PBE+D3(BJ) gives BiSbSe3 (P2/m) a volume of 27.2 Å³ per atom.
r²SCAN+D3(BJ) gives W4S3Se4Te (P3m1) (at 2 GPa) a lattice constant a of 3.255 Å, a lattice constant c of 25.29 Å, a density of 9.125 g/cm³, a mean distance to the nearest neighbour of 2.490 Å, a shortest distance from Se to its first shell of neighbours of 2.511 Å and a longest distance from Se to its first shell of neighbours of 2.525 Å.
GGA-PBEsol gives LiAgFeTe2 (C2/m) (at 1.5 GPa) (remark: not the ground state) a longest distance from Li to its first shell of neighbours of 2.662 Å and a change in volume of -3.648 %.
GGA-PBE predicts that Sc2CN (R-3m) has an elastic constant C13 of 102.3 GPa, an elastic constant C33 of 315.7 GPa, an elastic constant C44 of 114.8 GPa, a Poisson's ratio (Hill average) of 0.273, a longitudinal speed of sound in a polycrystal of 8.660 km/s and a transverse speed of sound in a polycrystal of 4.840 km/s.